Calculated properties

Task: estimate the r2SCAN+rVV10//rev-vdW-DF2 result for the reaction HF* → F* + H* on Ru/Si-terminated CsCl-type RuSi(110) precovered with 10.3 F per nm² (periodic surface cell of 0.97 square nanometres) (remark: the same calculation in rev-vdW-DF2 missed its lab check on clean surfaces' barriers; the layer has a lower arrangement that the search missed; the barrier may be too high, as the path starts above the reactants' lowest state; the surface itself rearranges; counts from the reactant's rearranged layer; the top may be too high, as its layer is in a higher form than the reactant's; the search may have missed a lower arrangement of the layer; may include a further rebuilding of the surface; the layer is metastable; a lower path, on which other bonds change too, may exist; it binds differently on the clean surface).
Answer: energy of the transition state less that on the clean surface, both relative to the gas 1.18 eV

Task: estimate the RPBE on r2SCAN geometries result for dissolved Os in WC in P-6m2 (rich limits set by the pure elements or spontaneous vacancies, ignoring other compounds) (remark: the same calculation in r2SCAN missed its lab check; this route is in doubt).
Answer: equilibrium activation energy of diffusion by C vacancies, from its most stable site (W-rich) 11.12 eV and equilibrium activation energy of diffusion by C vacancies, from its most stable site (C-rich) 12.34 eV

Q: What does r2SCAN give for S-doped In₂O₃ (Ia-3, 4.17% of O sites substituted, 1.9×10²¹ cm⁻³) (periodic charge-neutral doping, pristine r2SCAN lattice constants, SOC not included) (remark: not checked against measurements)?
A: The band velocity relative to the undoped band's (corrected for the array's band folding, conduction band, at the level that one electron per dopant would reach) is 0.99, the spectral weight kept by the unfolded band (conduction band, at the level that one electron per dopant would reach) is 95 %, the share of the band on S (conduction band, at the level that one electron per dopant would reach) is 2.7 % and the share of the band on the replaced atom before doping (conduction band, at the level that one electron per dopant would reach) is 1.9 %.

Task: estimate the r2SCAN result for an O atom (bonded to 3 In and 1 Zn at 1.95 to 2.33 Å) in amorphous In-Ga-Zn oxide (In:Ga:Zn = 1:2:1) (defect-free, quenched sample 6) (remark: such values missed their lab check; a learned potential made the glass).
Answer: quadrupole coupling C_Q of ¹⁷O 3.05 MHz and field-gradient asymmetry η 0.49

Task: estimate the r2SCAN result for an O atom (bonded to 3 In; 3.05 Å from the defect) at an O vacancy (charge 0; the missing O was bonded to 3 In and 1 Ga; nearest metals Ga at 1.7 Å, In at 1.9 Å, In at 2.4 Å, In at 2.9 Å and In at 3.5 Å) in In-Ga-Zn oxide (amorphous, 10:1:1 metal atomic ratio) (remark: such values missed their lab check; a learned potential made the glass).
Answer: quadrupole coupling C_Q of ¹⁷O 4.10 MHz and field-gradient asymmetry η 0.70

Q: What does HSE06 on r2SCAN geometries give for an In atom (bonded to 7 O at 2.10 to 2.52 Å) in amorphous In-Ga oxide (In:Ga = 2:1) (defect-free, quenched sample 4) (remark: such values missed their lab check, which had only other elements; a learned potential made the glass)?
A: The quadrupole coupling C_Q of ¹¹⁵In is -251 MHz.

Task: estimate the r2SCAN with HSE06 band edges result for the point defect Coᵢ in HfZrO₄ in Cmmm (dopant-favourable growth limit, μ_Co − μ_Co(elemental) = 0 eV) (remark: a lower state may be missing; an unsure finite-size correction; not checked against measurements).
Answer: formation energy with Fermi level at valence band top (charge +4) -6.55 eV

Q: What does DD-r2SCAN give for Fe on Zr's site in monoclinic ZrO2 in P21/c (net spin 6 μB at charge +2 and 5 μB at charge +1) (remark: the host also self-traps holes; from an extrapolated curve; such barriers missed their lab check, and real ones can be far lower)?
A: The classical capture barrier from the configuration-coordinate curves (hole capture at charge +1) is 0.03 eV and the Marcus capture barrier (hole capture at charge +1) is 0.03 eV.